First-principles data

Within r2SCAN+rVV10, H$_i$• bound to lattice oxygen at the (21$\bar{3}$0) 180° domain boundary of wurtzite ZnO (IDB* structure, kink-kink separation 2.5 cells, kink-mediated wall motion using the existing kinks, defect charge state q = +1, areal density 1/(89 Å²) on the wall) (remark: not checked against measurements; the defect partly reverses its neighbours; uncorrected for its images' field, which can attract the wall) is found to have an E$_b$ to the domain wall (positive if attractive) of 0.401 eV and a magnitude of the defect energy difference between the two domains of 0.000 eV.

Within r2SCAN+rVV10, Si in place of Hf paired with a vacancy of O at the 180° domain wall on (010) in polar orthorhombic (Pca21) HfO2 (with the tetragonal pattern reversed and the polar layers in register, which is locally Pbca, charge 0, defect at (0, 0, 0) and (0.25, -0.25, -0.25) of the non-polar parent's cell, 3-fold O site, one defect per 53 Å² of wall) (remark: not checked against measurements; the defect partly reverses its neighbours) is found to have an E$_b$ to the domain wall (positive if attractive) of -0.023 eV and a magnitude of the defect energy difference between the two domains of 0.029 eV.

scandium substituting for aluminum at the 180-degree domain wall on (10$\bar{1}$0) in wurtzite AlN (zigzag inversion domain boundary IDB*, +2% biaxial strain in the basal plane, charge state 0, one defect per 93 Å² of wall area) was studied in LDA on r2SCAN+rVV10 geometries (remark: not checked against measurements), where its E$_b$ to the domain wall (positive if attractive) equals 0.142 eV and its magnitude of the defect energy difference between the two domains equals 0.000 eV.

Within PBEsol on r2SCAN+rVV10 geometries, magnesium substituting for aluminum at the 180-degree domain wall on (10$\bar{1}$0) in wurtzite AlN (zigzag inversion domain boundary IDB*, -2% biaxial strain in the basal plane, charge state -1, one defect per 92 Å² of wall area) (remark: not checked against measurements; a deeper place may be missing; uncorrected for its images' field, which can attract the wall) is found to have an E$_b$ to the domain wall (positive if attractive) of 0.049 eV.

zirconium substituted on the hafnium site at the 180° domain wall on (110) in ferroelectric Pca2_1 Hf$_{0.5}$Zr$_{0.5}$O$_2$ (with the tetragonal pattern reversed and the polar layers in register, cations ordered in planes that alternate along c, charge 0, defect at (0, 0, 0) of the non-polar parent's cell, one defect per 74 Å² of wall) was studied in r2SCAN on r2SCAN+rVV10 geometries (remark: not checked against measurements), where its E$_b$ to the domain wall (positive if attractive) equals 0.001 eV and its magnitude of the defect energy difference between the two domains equals 0.001 eV.

Within PBEsol on r2SCAN+rVV10 geometries, aluminum substituted on the hafnium site at the 180° domain wall on (010) in ferroelectric Pca2_1 HfO$_2$ (with the tetragonal pattern reversed and the polar layers in register, which is locally Pbca, at +1% biaxial strain across the polar axis, charge -1, defect at (0, 0, 0) of the non-polar parent's cell, one defect per 53 Å² of wall) (remark: not checked against measurements; uncorrected for its images' field, which can attract the wall) is found to have an E$_b$ to the domain wall (positive if attractive) of 0.001 eV and a magnitude of the defect energy difference between the two domains of 0.000 eV.

yttrium substituted on the hafnium site at the 180° domain wall on (100) in ferroelectric Pca2_1 HfO$_2$ (tetragonal order parameter of equal sign on both sides, polar layers in registry, charge q = -1, defect at (0.5, 0, 0.5) referred to the nonpolar parent cell, 51 Å² of wall per defect) was studied in r2SCAN on r2SCAN+rVV10 geometries (remark: not checked against measurements; the fixed cell favours places midway through a step; uncorrected for its images' field, which can attract the wall), where its E$_b$ to the domain wall (positive if attractive) equals 0.039 eV.

nitrogen substituted on the oxygen site at the 180° domain wall on (010) in ferroelectric Pca2_1 Hf$_{0.5}$Zr$_{0.5}$O$_2$ (charge state -1, 4-fold O site, defect position (0.25, 0.25, 0.25) in the cell of the nonpolar parent phase, alternating cation layers along c, tetragonal pattern and polar-layer registry preserved, 1 defect/53 Å² of wall) was studied in HSE06 on r2SCAN+rVV10 geometries (remark: not checked against measurements; uncorrected for its images' field, which can attract the wall), where its E$_b$ to the domain wall (positive if attractive) equals 0.004 eV and its magnitude of the defect energy difference between the two domains equals 0.009 eV.

Within LDA on r2SCAN+rVV10 geometries, a vacancy of O at the 180° domain wall on (010) in polar orthorhombic (Pca21) HfO2 (with the tetragonal pattern reversed and the polar layers in register, which is locally Pbca, charge +1, defect at (0.25, 0.25, 0.25) of the non-polar parent's cell, 4-fold O site, one defect per 53 Å² of wall) (remark: not checked against measurements; uncorrected for its images' field, which can attract the wall) is found to have an E$_b$ to the domain wall (positive if attractive) of -0.001 eV and a magnitude of the defect energy difference between the two domains of 0.000 eV.

Within PBEsol on r2SCAN+rVV10 geometries, yttrium substituting for aluminum at the 180-degree domain wall on (11$\bar{2}$0) in wurtzite AlN (armchair IDB, q = 0, 107 Å² of boundary per defect) (remark: not checked against measurements) is found to have an E$_b$ to the domain wall (positive if attractive) of 0.039 eV and a magnitude of the defect energy difference between the two domains of 0.000 eV.